Calculations on the reaction Sc(cyclo[C(CH2)CHCHCHCH])(MeCp)2* → Sc(MeCp)2* + cyclo[C(CH2)CHCHCHCH]* on Al/Sc-terminated Al3Sc(111) with harmonic transition-state theory on optB88-vdW//rev-vdW-DF2 (remark: the same calculation in rev-vdW-DF2 missed its lab check on barriers; the path may rise further; the path may not begin at the reactant's pose; only an estimate, as no saddle converged) yield a log10 of the reverse rate constant in s⁻¹ at 300 °C, per site at unit coverages of 6.2. Calculations on the step Co(CH3NC(CH3)NCH2)* → Co* + CH3NC(CH3)NCH2* on the Al/Co-terminated CoAl(110) surface with harmonic transition-state theory on RPBE//rev-vdW-DF2 (remark: may include the slab's own magnetism; the program warned about an electronic state) yield a log10 of the reverse rate constant in s⁻¹ at 300 °C, per site at unit coverages of 8.4. Calculations on the Langmuir–Hinshelwood step Al(CH3)2* + Ti(N(CH3)2)2Cl2* → Al(CH3)2Cl* + Ti(N(CH3)2)2Cl* on the Al-terminated Al3Ti(110) facet with harmonic transition-state theory on r2SCAN+rVV10//rev-vdW-DF2 (remark: the same calculation in rev-vdW-DF2 missed its lab check on barriers; an adsorbate has partly split; may include the slab's own magnetism; further bonds break past the saddle) yield a log10 of the reverse rate constant in s⁻¹ at 300 °C, per site at unit coverages of 7.5. Calculations on W(OH)Cl4* → WOCl4* + H* on the Si-terminated tetragonal WSi2(112) surface with harmonic transition-state theory on optB88-vdW//rev-vdW-DF2 (remark: the same calculation in rev-vdW-DF2 missed its lab check on barriers; only an estimate, as no saddle converged) yield a log10 of the reverse rate constant in s⁻¹ at 300 °C, per site at unit coverages of 0.3. Calculations on the reaction SiH2F* → SiH2* + F* on Si/Ti-terminated Ti5Si3(0001) with harmonic transition-state theory on RPBE//rev-vdW-DF2 (remark: its magnetic state may differ from rev-vdW-DF2's; the program warned about an electronic state; the barrier may be too low, as DFT didn't follow the whole path) yield a log10 of the reverse rate constant in s⁻¹ at 300 °C, per site at unit coverages of 5.1. Calculations on dissociation of adsorbed CH2C(O)CHC(CH2)O into adsorbed CH2CCHC(CH2)O and an adsorbed O atom on Si-terminated PtSi(011) (axes b < a < c) with harmonic transition-state theory on optB88-vdW//rev-vdW-DF2 (remark: the same calculation in rev-vdW-DF2 missed its lab check on barriers; the surface itself rearranges; the barrier may be too low, as DFT didn't follow the whole path) yield a log10 of the reverse rate constant in s⁻¹ at 300 °C, per site at unit coverages of 4.0. Calculations on the reaction Si2H6* + Br* → SiH3SiH2* + HBr* on Si-terminated TaSi2(10-12) with harmonic transition-state theory on RPBE//rev-vdW-DF2 yield a log10 of the reverse rate constant in s⁻¹ at 300 °C, per site at unit coverages of 9.3. With harmonic transition-state theory on optB88-vdW//rev-vdW-DF2, we obtain for the reaction hfac* + NH3* → Hhfac* + NH2* on Cu(111) (Hhfac: hexafluoroacetylacetone (enol), hfac: hexafluoroacetylacetonate) (remark: the same calculation in rev-vdW-DF2 missed its lab check on barriers) a log10 of the reverse rate constant in s⁻¹ at 300 °C, per site at unit coverages of 12.0. Calculations on the reaction HF* → F* + H* on Si-terminated tetragonal MoSi2(112) precovered with 14.5 F per nm² (1.24 nm² cell) with harmonic transition-state theory on rev-vdW-DF2 (remark: this method missed its lab check on clean surfaces' barriers; the surface itself rearranges; the layer has a lower arrangement that the search missed; the layer rearranges into a higher form than its reference, and a lower one may exist; may include a further rebuilding of the surface) yield a log10 of the reverse rate constant in s⁻¹ at 300 °C, per site at unit coverages of -3.3. Calculations on the reaction Al(iPr-amd)I2* → Al(iPr-amd)I* + I* on Al-terminated θ-CuAl2(001) (iPr-amd: N,N'-diisopropylacetamidinate) with harmonic transition-state theory on RPBE//rev-vdW-DF2 yield a log10 of the reverse rate constant in s⁻¹ at 300 °C, per site at unit coverages of 5.8 and a log10 γ at 300 °C, γ = reaction probability per gas-surface collision of -19.3. With harmonic transition-state theory on r2SCAN+rVV10//rev-vdW-DF2, we obtain for the NiSi(111) surface reaction SiCl2N(C(CH3)(NCH(CH3)2))(CH(CH3)2) → SiClN(C(CH3)(NCH(CH3)2))(CH(CH3)2) + Cl (Ni/Si termination, all species adsorbed) (remark: the same calculation in rev-vdW-DF2 missed its lab check on barriers; the surface itself rearranges; the barrier may be too low, as DFT didn't follow the whole path) a log10 of the reverse rate constant in s⁻¹ at 300 °C, per site at unit coverages of 2.6. With harmonic transition-state theory on RPBE//rev-vdW-DF2, we obtain for the reaction Si2H6* → SiH3SiH2* + H* on Rh(111) precovered with 9.9 Si per nm² (1.01 nm² cell) a log10 of the reverse rate constant in s⁻¹ at 300 °C, per site at unit coverages of 2.5 and a log10 γ at 300 °C, γ = reaction probability per gas-surface collision of -7.1. With harmonic transition-state theory on rev-vdW-DF2, we obtain for the elementary step SiICH3* + * → CH3* + SiI* on Mo(110) (remark: this method missed its lab check on barriers; only an estimate, as no saddle converged; a reactant or product has no intact minimum) a log10 of the reverse rate constant in s⁻¹ at 300 °C, per site at unit coverages of 2.9. With harmonic transition-state theory on RPBE//rev-vdW-DF2, we obtain for the reaction Ir(C2H4)2(Cp)* → Ir(cyclo[CCHCHCHCH])(C2H4)2* + H* on Ir(111) (remark: the barrier may be too low, as DFT didn't follow the whole path; no saddle, as the path falls straight to the products) a log10 of the reverse rate constant in s⁻¹ at 300 °C, per site at unit coverages of -3.5 and a log10 γ at 300 °C, γ = reaction probability per gas-surface collision of -10.8. Calculations on the NH(a) → H(a) + N(a) dissociation step on the Si-terminated CoSi2(111) facet with harmonic transition-state theory on r2SCAN+rVV10//rev-vdW-DF2 (remark: the same calculation in rev-vdW-DF2 missed its lab check on barriers; the surface itself rearranges) yield a log10 of the reverse rate constant in s⁻¹ at 300 °C, per site at unit coverages of 0.2. Calculations on the reaction CH3NH2* → CH3NH* + H* on Al-terminated RuAl(100) with harmonic transition-state theory on rev-vdW-DF2 (remark: this method missed its lab check on barriers) yield a log10 of the reverse rate constant in s⁻¹ at 300 °C, per site at unit coverages of 2.7 and a log10 γ at 300 °C, γ = reaction probability per gas-surface collision of -1.5.